B2 FeAl, Al-site Sn, 1 of 16 replaced | PBE | ΔE_sub: 1.38 eV
Hf2Zr3S10, S-site P (site 2 of 5) in a sheet, 1 of 20 replaced | r²SCAN+D3(BJ)-ATM (remark: doubtful: it includes the strain energy of another functional's geometry) | ΔE_sub: 3.22 eV
IrCu6Al in P4/mmm, no. 123, Ir-site Au, 1 of 4 replaced | LAK (remark: doubtful: it includes the strain energy of another functional's geometry) | ΔE_sub: -0.14 eV
ScGaAl2N4 in Pm, no. 6, N-site C (next to 3 Al and 1 Sc), +3% biaxial strain in the (010) plane ({11-20} of the parent hexagonal lattice), 1 in 16 substituted | vdW-DF-cx (remark: doubtful: it includes the strain energy of another functional's geometry) | ΔE_sub: 4.59 eV
Au2PbP2 in Cmcm, no. 63, Au-site Mg (2-fold site), 1 of 12 replaced | PET-OMat-S (machine-learned potential) | ΔE_sub: 0.03 eV
SiGe in Pnma, no. 62, Ge-site Sb, 1 of 16 replaced | PBEsol (remark: doubtful: it includes the strain energy of another functional's geometry) | ΔE_sub: 0.87 eV
YSc2InN4 in Pmmm, no. 47, N-site C (next to 2 In, 2 Sc and 2 Y), 1 of 16 replaced | SevenNet-0 (machine-learned potential) | ΔE_sub: 2.57 eV
Zr3Ta2C5 in C2/m, Ti substituting for Zr (site 2 of 2), 1 in 9 | r²SCAN+SOC (remark: doubtful: it includes the strain energy of another functional's geometry) | ΔE_sub: 0.36 eV
Ga4AlN5 in R3m, no. 160, Ga-site Cd (site 2 of 4), 1 of 16 replaced | MACE-MPA-0 (machine-learned potential) | ΔE_sub: 3.09 eV
InGa2N3 in I-4m2, no. 119, Ga-site Ge, +2% biaxial strain in the (001) plane (indexed on the ordered cell), 1 in 10 | r²SCAN (remark: doubtful: it includes the strain energy of another functional's geometry) | ΔE_sub: 1.57 eV
InBP2 in R3m, Zn substituting for In, 1 in 7 | PET-OMat-S (machine-learned potential) | ΔE_sub: -0.88 eV
GeSi2N4 in Cc, no. 9, Ge-site Ga, 1 of 4 replaced | PBEsol | ΔE_sub: 0.80 eV
SnSi2C3 in Cm, no. 8, Si-site Ga (site 1 of 4), 1 of 8 replaced | MACE-MPA-0 (machine-learned potential) | ΔE_sub: 0.94 eV
GeSi4 in Cm, no. 8, Ge-site Bi (site 2 of 2), 1 of 6 replaced | vdW-DF-cx (remark: doubtful: it includes the strain energy of another functional's geometry) | ΔE_sub: 1.52 eV
InSb in Cmcm, Sn substituting for In (next to 6 Sb), 1 in 12 | WC (remark: doubtful: it includes the strain energy of another functional's geometry) | ΔE_sub: 0.03 eV
Sb4S3Te3 in P1, no. 1, Te-site Br (site 3 of 3), 1 of 9 replaced | PET-OMat-S (machine-learned potential) (remark: doubtful: it includes the strain energy of another functional's geometry) | ΔE_sub: -0.57 eV
TiSiC2 in P3m1, no. 156, C-site P (next to 1 Si and 3 Ti), -1.5% biaxial strain in the (0001) plane (indexed on the ordered cell), 1 in 16 | PBEsol | ΔE_sub: 1.09 eV
W5Ge4Si6 in P1, no. 1, Ge-site As (site 4 of 4), 1 of 8 replaced | PBEsol | ΔE_sub: 0.44 eV
Hf2ZrBC2 in P3m1, no. 156, Zr-site Nb, 1 of 4 replaced | PET-OMat-S (machine-learned potential) | ΔE_sub: 0.11 eV
tungstenite (WS2) in P6_3/mmc, no. 194, S-site As, biaxial ε∥ = +2.4% on (0001), doping level 1/16 | rev-vdW-DF2 (remark: doubtful: it includes the strain energy of another functional's geometry) | ΔE_sub: 2.22 eV
Ga3PAsSb in P3m1, no. 156, Ga-site Si (next to 1 As and 3 P), 1 of 12 replaced | revPBE (remark: doubtful: it includes the strain energy of another functional's geometry) | ΔE_sub: 1.22 eV
SnSSe in P3m1, Cl substituting for Se (site 1 of 2), 1 in 8 | PET-OMAD-S+D3(BJ) (machine-learned potential) | ΔE_sub: -1.15 eV
cubic Laves phase LuAl2 in Fd-3m, Sr substituting for Lu, 1 in 8 | PET-OMAD-S (machine-learned potential) | ΔE_sub: 1.12 eV
Mg4S3Te in Pm, Bi substituting for Te (site 2 of 2), 1 in 4 | r²SCAN+D3(BJ)-ATM (remark: doubtful: it includes the strain energy of another functional's geometry) | ΔE_sub: 2.66 eV
ZrSnS4 in P-3m1, V substituting for Zr, 1 in 4 | LDA | ΔE_sub: 2.83 eV
YSc3InN5 in R3m, Si substituting for N (site 4 of 5), 1 in 15 | r²SCAN | ΔE_sub: 6.57 eV
NbMoSSe3 in P3m1, no. 156, Se-site Br (site 1 of 3), 1 of 12 replaced | revTPSS (remark: doubtful: it includes the strain energy of another functional's geometry) | ΔE_sub: 0.56 eV
Mo2SSe3 in P3m1, no. 156, S-site P, 1 of 4 replaced | vdW-DF-cx (remark: doubtful: it includes the strain energy of another functional's geometry) | ΔE_sub: 1.73 eV
fluorite-type TiH2, Ti-site Hf, 1 of 16 replaced | revTPSS (remark: doubtful: it includes the strain energy of another functional's geometry) | ΔE_sub: 0.05 eV
Mg2Ag in I4/mmm, Sn substituting for Mg, 1 in 18 | PBEsol (remark: doubtful) | ΔE_sub: 0.20 eV
face-centered cubic Pt, Zn substitutional, 1 of 27 replaced | PBEsol | ΔE_sub: -1.44 eV
YIr2Si2 in I4/mmm, no. 139, Si-site Sn, 1 of 10 replaced | PBE (remark: doubtful: it includes the strain energy of another functional's geometry) | ΔE_sub: 2.28 eV